Simulation summary

At the PBEsol level, Ta$_{5}$NbC$_{6}$ (Pmmm) (under biaxial strain of -1.5% in the (001) plane) shows an average volume per atom of 11 Å3/atom.
According to PBEsol, MnRh2Lu (Fm-3m) has a second-order elastic constant C$_{12}$ of 124.5 GPa, a second-order elastic constant C$_{44}$ of 60.71 GPa, a maximum site-projected spin moment of 3.695 μ_B, a VRH Poisson's ratio of 0.340, a v$_{L}$ (polycrystal) of 4.512 km/s and a speed of sound (shear waves, polycrystal) of 2.220 km/s.
At the r2SCAN level, RbOs$_{2}$O$_{6}$ (Fd$\bar{3}$m) (under biaxial strain of -2.25% in the (001) plane) shows an electronic DOS in a window of about ±0.4 eV centered on the Fermi energy of 0.566 states/eV per atom.
According to LDA, a nanosheet of C (+1.5% in-plane uniaxial strain perpendicular to the shortest lattice vector) has an electron affinity χ of 4.5 eV.
At the PBEsol level, RbThCuS$_{3}$ (Cmcm) shows a static ε$_{r}$ of 11.
At the PBE level, GeSi$_{2}$N$_{4}$ (Pm) (under biaxial strain of +1% in the (001) plane) shows an average volume per atom of 11 Å3/atom.
At the CHGNet 0.3.0 (machine-learned potential) level, LiNiO$_{2}$ (P4/mmm) shows a G$_{H}$ of 37.76 GPa, a modulus of elasticity (Hill average) of 102.1 GPa, a second-order elastic constant C$_{11}$ of 180.1 GPa, a second-order elastic constant C$_{12}$ of 93.39 GPa, a second-order elastic constant C$_{13}$ of 64.75 GPa and a second-order elastic constant C$_{33}$ of 230.3 GPa.
According to PBE, GaAl3O6 (Cm) (-2% biaxial strain in the (100) plane) has an a-axis lattice constant of 12.32 Å, a lattice constant b of 2.924 Å, a length of lattice vector c of 5.607 Å, a ρ$_{calc}$ of 4.158 g/cm^3, an average nearest-neighbor distance of 1.798 Å and a shortest center-to-vertex distance in the Ga coordination polyhedron of 1.924 Å.
At the PBE+D3(BJ) level, Ti$_{5}$AlI$_{2}$ (I4/mmm) (uniaxial strain ε = -1% along [001]) shows a mean transverse strain ε$_{trans}$ of 0.151 %.
According to PBEsol, YAu2Tl (Fm-3m) (at 0.5 GPa) has a lowest optical phonon frequency at Γ (imaginary shown as negative) of 71.03 1/cm.
According to PBEsol, Pt$_{2}$CuAl$_{5}$ (Pm) (under biaxial strain of -1.5% in the (010) plane) has an electronic DOS in a window of about ±0.2 eV centered on the Fermi energy of 0.271 states/eV per atom, a strain energy per atom of 2.725 meV atom⁻¹ and a ⟨σ$_{∥}$⟩ (tension positive) of -2.007 GPa.
At the PET-OMAD-S (machine-learned potential) level, a sheet of GeSb2S4 shows a mean in-plane stiffness (2D Young's modulus) of 63.01 N/m.